| compound | symmetry | system | theory | remark | result |
|---|---|---|---|---|---|
| amorphous In-Ga-Zn oxide (In:Ga:Zn = 5:1:6) | - | In atom (bonded to 6 O; 3.82 Å from the defect) at interstitial H (charge -1; as H on metal; nearest metals Zn at 1.6 Å, In at 2.0 Å, In at 3.3 Å, In at 3.3 Å and Zn at 3.4 Å) | HSE06 on r²SCAN geometries | such values missed their lab check, which had only other elements; a learned potential made the glass; usually not the lowest form at this charge | ¹¹⁵In NMR quadrupolar coupling parameter C_Q 185 MHz |
| HZO (HfZrO4) | Pc, #7 | F_O–C_O complex, polar orthorhombic phase, Hf and Zr in alternate (001) planes, charge -2, spin 1/2, on the O site with 1 Hf and 2 Zr at a mean 2.11 Å and the O site with 2 Hf and 2 Zr at a mean 2.19 Å, about C1 symmetry, nucleus: F with 2 Zr at 2.14 to 2.37 Å and 1 Hf at 2.27 Å, part of the defect, 2.14 Å from the atom with the most spin | HSE06 hybrid DFT | in a test radical the isotropic part was over 25% off the all-electron value | ¹⁹F isotropic hfc constant -3.35 MHz; anisotropic ¹⁹F hyperfine constant b (A∥ = a + 2b) 9.92 MHz |
| amorphous Ta2O5 with a surface OH density of 4.7 nm⁻² | - | etch step *Ta + *OH + HF(g) + NH3(g) → *Ta-F + H2O(g) + NH3(g) (HF turning OH into H2O, with NH3 as the proton's relay), at a site with one Ta that starts bonded to O at 1.88, O at 1.89, O at 1.90, O at 1.91 and O at 2.05 Å, 1.27 nm² cell | HSE06-D3(BJ)//r²SCAN+rVV10 | not checked against measurements; a better way to the gas may need less; one patch of a glass that a learned potential made; the surface is metastable, as it has a lower form | E_des (both gaseous products together) 1.47 eV |
| amorphous indium gallium zinc oxide with an atomic ratio of In:Ga:Zn = 3:2:1 | - | Ga atom (bonded to 4 O at 1.84 to 1.89 Å), melt-quench model no. 5, without defects | r²SCAN with semicore states | such values missed their lab check; a learned potential made the glass | C_Q(⁷¹Ga) 7.9 MHz |
| O-vacancy defect near the SiO2–4H-SiC(11-20) interface | - | 1.2 Å into the amorphous SiO2 from interface 1, total charge 0, reaction: Si-Si + H2 → Si-H + H-Si | r²SCAN+rVV10 | one path at one site in one model; not checked against measurements | E_a,fwd 1.55 eV; reverse reaction barrier 2.22 eV; reaction energy -0.67 eV |
| wurtzite GaN | P63mc | Mn on Ga's site next to Zn on Ga's site, charge -1, spin 2, about Cs symmetry, nucleus: Ga with 4 N at 1.92 to 1.95 Å, 3.2 Å from the atom with the most spin, mean of 2 alike | HSE06 hybrid DFT | the isotropic part lacks core polarization | isotropic hf interaction constant a of ⁶⁹Ga 12.4 MHz; axial hyperfine coupling constant b of ⁶⁹Ga (with A∥ = a + 2b) 0.87 MHz |
| clean (0001) surface of Co | - | reaction BCl3 → BCl2* + Cl* (dissociative adsorption), cell cross-section 0.84 nm² parallel to the surface | transition-state theory on rev-vdW-DF2//r²SCAN+rVV10 | r2SCAN+rVV10 missed its lab check on barriers | log10[k(100 °C)/s⁻¹], starting from the adsorbed state 11.8; log10[k(200 °C)/s⁻¹], starting from the adsorbed state 11.9; log10[k(300 °C)/s⁻¹], starting from the adsorbed state 12.0; log10[k(400 °C)/s⁻¹], starting from the adsorbed state 12.1 |
| a-GaZnO (Ga:Zn = 1:2) | - | Ga atom (bonded to 4 O; 2.97 Å from the defect) at an O vacancy holding one H (charge +1; as H on metal; the missing O was bonded to 2 Ga and 1 Zn; nearest metals Ga at 2.1 Å, Zn at 2.3 Å, Ga at 2.4 Å, Ga at 3.0 Å and Zn at 3.2 Å) | r2SCAN meta-GGA | not checked against measurements; a learned potential made the glass; includes a lasting rearrangement of the glass; without the cell's charged background, about 0.2 eV higher per unit of positive charge; with the core hole its sign may differ | initial-state Ga 1s core-level shift (CLS) from the mean Ga binding energy in the defect-free film -0.27 eV; Ga 1s BE shift (initial state only, same atom, defective minus pristine) -0.02 eV |
| thermal ALD of TiSi2 on Si-terminated C49-TiSi2(021) (axes a < c < b) from Ti(N(CH3)2)2Cl2, then SiCl4, then H2 | - | doses: 10 Pa for 2 s then 100 Pa for 10 s then 100 Pa for 10 s, with 5 s purges | a mean-field microkinetic model on RPBE//rev-vdW-DF2 (worse than guessing on published processes) | this model missed its lab check; growth from the precursor alone may be false; the model has no sink for the precursor's carbon, so any that stays limits growth; no growth of TiSi2; that may be false, as this functional puts deposition too far uphill | net Si atom uptake per ALD cycle at 400 °C 0.00 atoms/nm²; net Ti atom uptake per ALD cycle at 400 °C 0.00 atoms/nm² |
| Si(100)-(2×1), with one Cl on each dimer atom | - | etch step (*Ge)2(*SiCl)SiCl + Cl(g) → (*Ge)(*SiCl)SiCl2 + *Ge• (Cl• breaking the Si-Ge back bond, from the Si side; Ge in place of two of the site's Si neighbours), 1.18 nm² cell | RPBE//r²SCAN+rVV10 | r2SCAN+rVV10 missed its lab check on barriers; semilocal DFT tends to lower or remove radicals' barriers; the saddle covers only part of the step; the saddle may be that of another motion; without the halogen atom's spin-orbit coupling | transition-state energy relative to the separated reactants 0.10 eV |
| Sn diffusion along the Σ3 (111)[1-10] symmetric tilt grain boundary in bcc Mo | - | - | r2SCAN meta-GGA | this method missed its lab check | segregation energy, E_seg, with respect to the most stable bulk site in Mo (negative for attraction) -1.12 eV |
| gas-phase reaction In(C5Me5) → In + C5Me5 | - | - | a collision-limit estimate on r²SCAN-D4//PBE0-D3(BJ) | not checked against measurements; spin-orbit coupling is treated only roughly | log₁₀ of the upper-bound high-pressure-limit rate coefficient in s⁻¹ at 200 °C -12.0; log₁₀ of the upper-bound high-pressure-limit rate coefficient in s⁻¹ at 300 °C -7.0; log₁₀ of the upper-bound high-pressure-limit rate coefficient in s⁻¹ at 400 °C -3.5 |
| a-InGaO (In:Ga = 1:2) | - | O atom (neighbours Ga at 1.80 Å (which has 3 O), Ga at 1.85 Å (4 O), In at 2.25 Å (5 O); 5.47 Å from the defect) at an O vacancy holding one H (charge 0; as H on metal; the missing O was bonded to 2 In and 2 Ga; nearest metals Ga at 1.7 Å, Ga at 2.3 Å, In at 2.4 Å, In at 2.6 Å and Ga at 3.6 Å) | LAK on r²SCAN geometries | a learned potential made the glass; it may ionize in a larger cell; this form is never the stable one in HSE06 | l = 0 component of the spin population in the atom's PAW augmentation sphere 0.014 electrons; spin-up minus spin-down p occupancy of the atom's PAW sphere 0.088 electrons |
| amorphous HfO2 with 6.7 OH per nm² | - | Br atom (in Br3Si; bonded to Si; one of 3 alike) of reacted SiBr4 (split into Br3Si (on O) and Br (on Hf)), coverage 0.84 per nm² | r²SCAN ΔSCF on r²SCAN+rVV10 geometries | its lab check passed, but had no case like this; one small patch, and a learned potential made the glass; other products may be lower | binding energy E_b of the bromine 3d5/2 level with respect to the vacuum level of the surface without adsorbates (calibrated to one measured line) 74.49 eV |
| amorphous Si3N4 with 4.3 F and 4.3 NH per nm² | - | etch step (*N)3SiF + Cl(g) → (*N)2SiClF + *N• (Cl• breaking the Si-N back bond, from the Si side), at a site with one Si that starts bonded to F at 1.58, N at 1.73, N at 1.77 and N at 1.80 Å, whose 1.80 Å bond breaks, 1.16 nm² cell | HSE06-D3(BJ)//r²SCAN+rVV10 | this method missed its lab check on barriers; a barrierless path may exist; a lower path may exist; for an etchant aimed at that atom, though a free one may go elsewhere; its edge-sharing tetrahedra may be unusually reactive; one patch of a glass that a learned potential made; one site of one small amorphous model; semilocal DFT tends to lower or remove radicals' barriers; the surface is metastable, as it has a lower form; without the halogen atom's spin-orbit coupling | transition-state energy relative to the separated reactants 0.23 eV |
| the gas-phase ion-pair formation e⁻ + ScCl2(NiPr2) → ScCl(NiPr2)⁺ (rearranged) + Cl⁻ + e⁻ | - | - | ωB97M-V//ωB97X-D3(BJ) | not checked against measurements | thermodynamic energy threshold E_thr at 0 K 7.40 eV |
| clean (10-10) facet of AlN | - | ordered monolayer of the thiol C4H10S (R-SH → RS* + H*, R = butyl, H* on a surface anion) | BEEF-vdW on rev-vdW-DF2 geometries | this kind of calculation missed its lab check | most favourable monolayer density in terms of energy per molecule (of 2.59, 3.24 and 4.32) 3.24 molecules/nm² |
| amorphous In-Ga oxide (In:Ga = 1:5) | - | O atom (bonded to 1 In and 2 Ga; 2.82 Å from the defect) at interstitial H (charge -1; as H on metal; nearest metals Ga at 1.5 Å, Ga at 2.6 Å, Ga at 2.7 Å, In at 2.8 Å and Ga at 3.1 Å) | r2SCAN meta-GGA | not checked against measurements; a learned potential made the glass; usually not the lowest form at this charge; includes a lasting rearrangement of the glass; without the cell's charged background, about 0.2 eV higher per unit of positive charge; with the core hole its sign may differ | initial-state O 1s core-level shift (CLS) from the mean O binding energy in the defect-free film -0.19 eV; O 1s BE shift (initial state only, same atom, defective minus pristine) 0.31 eV |
| the aqueous cleavage of the Ge-O bond of GeF3-OSi(OH)3 (a cluster model of a silicate of Ge) by HCl | - | 3 further explicit waters, etchant at 1 mol/L, its parts already together, associative path | ωB97M-V/SMD//B3LYP-D4 | this method missed its lab check | gas-phase electronic component of the free-energy barrier at 25 °C 13.8 kJ mol⁻¹; continuum solvation correction ΔΔG_solv to the free-energy barrier at 25 °C 8.2 kJ mol⁻¹; contribution of the zero-point energy change to the free energy of activation at 25 °C 2.7 kJ mol⁻¹; thermal contribution to the activation enthalpy (excluding zero-point energy) at 25 °C -3.1 kJ mol⁻¹; −TΔS‡ at 25 °C 7.0 kJ mol⁻¹ |
| amorphous La2Si2O7 | - | reaction Si-O + NH3 → Si-NH2 + H-O of one molecule with one Si-O bond, at one 1.64 Å bond picked for a low product, with the attacked Si bonded to 4 O, and the leaving O to 1 Si and 2 La at angles of 86° and 165° to the bond | PBE0-D3(BJ) on r²SCAN+rVV10 geometries | barely checked against measurements; a learned potential made the glass; other bonds change too; probably about 0.2 eV too low, to judge by coupled cluster on molecules; the search is unsure in glasses with a metal | transition-state energy relative to the gas-phase molecule and pristine glass 1.73 eV |
| CuZn | Pm-3m | cleavage on the (110) plane, cut between atomic planes 2.06 Å apart, with Cu and Zn outermost on both sides | r2SCAN meta-GGA | - | decohesion stress at 0.15 Å opening without atomic relaxation 11.1 GPa; decohesion stress at 0.3 Å opening without atomic relaxation 16.7 GPa; decohesion stress at 0.45 Å opening without atomic relaxation 19.3 GPa; decohesion stress at 0.5 Å opening without atomic relaxation 19.3 GPa; decohesion stress at 0.6 Å opening without atomic relaxation 19.1 GPa; decohesion stress at 0.8 Å opening without atomic relaxation 17.5 GPa |
| Ir(EtCp)(chd) adsorbed on Ir(111) precovered with 5.6 NH per nm² | - | 1.61 nm² cell, chd: 1,3-cyclohexadiene | rev-vdW-DF2 | this method missed its lab check on clean surfaces; the layer rearranges into a lower form than its reference; the search may have missed a lower arrangement of the layer; it binds differently on the clean surface | weakening of adsorption relative to the clean surface (positive if weaker) 0.50 eV |
| 4H-silicon carbide | - | O_i–Sc_Si complex, 4H polytype, charge 0, spin 1/2, on the quasi-cubic site of Si, about Cs symmetry, nucleus: C with 3 Si at 1.82 to 1.84 Å and 1 Sc at 2.11 Å, 3.18 Å from the atom with the most spin | r²SCAN on HSE06 geometries | in a test radical the isotropic part was over 25% off the all-electron value | isotropic ¹³C hyperfine coupling constant 7.47 MHz; b(¹³C) (where A∥ = a + 2b) 3.67 MHz |
| hydroxylated wurtzite ZnO(10-10), with 3.0 terminal OH, 3.0 bridging OH and 3.0 H2O per nm² of surface | - | Si atom (in C4H12NSi; bonded to 2 H and N, and to O of the surface) of the adsorbed product of the step O-H* + SiH2(NEt2)2 → O-SiH2(NEt2)* + HNEt2, adsorbed at an areal density of 0.75/nm² | r²SCAN ΔSCF on r²SCAN+rVV10 geometries | its lab check passed, but had no case like this; the product may have lower forms | binding energy E_b of the silicon 2p3/2 level with respect to the vacuum level of the surface without adsorbates (calibrated to one measured line) 105.45 eV |
| gaseous MnCp(CO)(CNMe) | - | name: carbonyl(cyclopentadienyl)(methyl isocyanide)manganese | ωB97M-V//ωB97X-D3(BJ) | a ground state's spin is unsure | energy change on structural relaxation of the cation after vertical ionization -0.31 eV |
| Ru(acac)2(CO)2 adsorbed on Ru(10-15) precovered with 5.9 NH per nm² | - | 1.69 nm² cell, acac: acetylacetonate | rev-vdW-DF2 | the search may have missed a lower arrangement of the layer | shortest Ru-Ru bond length at the adsorbate/surface interface 2.68 angstrom; d(C_ads–Ru_surf), shortest 1.98 angstrom; d(O_ads–Ru_surf), shortest 2.17 angstrom; longest intra-adsorbate C-C bond length 1.51 angstrom; r_max(Ru–O), adsorbate-internal bonds 2.11 angstrom; r_max(C–O), adsorbate-internal bonds 1.30 angstrom |
| bare (100) face of TiN | - | adsorbed product of the step ZnEt* → Zn* + Et* (earlier: ZnEt2 dissociates at its bond to Et), adsorbed at an areal density of 0.86/nm² | r²SCAN on r²SCAN+rVV10 geometries | the product may have lower forms | work function after adsorption 3.30 eV |
| reaction Al(CH3CH(CH2)CH3)3* + Ni(tmeda)Cl2* → Al(CH3CH(CH2)CH3)3Cl* + Ni(tmeda)Cl* on Al-terminated Ni2Al3(10-11) | - | tmeda: tetramethylethylenediamine | harmonic transition-state theory on RPBE//rev-vdW-DF2 | the barrier may be far too high, as the path may not begin at the reactant's lowest pose; only an estimate, as no saddle converged | log₁₀(k_1/s⁻¹), forward step, per site with θ = 1 for each adsorbed reactant, T = 200 °C 9.2; log₁₀(k_1/s⁻¹), forward step, per site with θ = 1 for each adsorbed reactant, T = 300 °C 10.0; log₁₀(k_1/s⁻¹), forward step, per site with θ = 1 for each adsorbed reactant, T = 400 °C 10.5; base-10 logarithm of the per-site reverse rate constant in s⁻¹ at 300 °C and unit coverages 2.3 |
| hydroxylated monoclinic ZrO2 (-111) surface with 4.5 bridging OH/nm², after uptake of 3.0 HCl/nm² | - | simulation cell with a 1.33 nm² cross-section parallel to the surface | rev-vdW-DF2//r²SCAN+rVV10 | a rebuilt layer, which a real surface needn't reach | ΔE_vac vs. the unmodified surface (referenced to the potential deep in the slab) 0.95 eV |
| reaction Ni(CH2CHCH2)(Cp)* → Ni(CH2CHCH)(Cp)* + H* on Ni-terminated δ-Ni2Si(100) (axes b < a < c) precovered with 4.8 I per nm² | - | 1.05 nm² of surface per periodic cell | r²SCAN+rVV10//rev-vdW-DF2 | the same calculation in rev-vdW-DF2 missed its lab check on clean surfaces' barriers; the barrier may be too high, as the path starts above the reactants' lowest state; the layer rearranges into a higher form than its reference, and a lower one may exist; it binds differently on the clean surface | change in transition-state energy from the clean surface, with both energies relative to the gas 3.37 eV |
| V_O near the m-ZrO2(001)/a-SiO2 interface | - | 0.2 Å into the monoclinic ZrO2 from interface 1, total charge 0, reaction: the O vacancy + H2 → 2 H on its cations | r²SCAN+rVV10 | one path at one site in one model; not checked against measurements | E_a,fwd 0.62 eV; reverse reaction barrier 1.58 eV; reaction energy -0.96 eV |
| gas-phase formation of BCl(OCH3)2 and HCl from BCl2OCH3 and CH3OH by protonolysis | - | - | ωB97X-D3(BJ) | - | r(B–O) for the bond formed in the first product 1.35 angstrom; first-product Mayer bond order for the newly created B–O bond 1.40; Hirshfeld charge of B in the first product 0.26 e; d(H–Cl) of the new bond in the second product 1.28 angstrom; Mayer bond order of the second product's new hydrogen–chlorine bond 0.99 |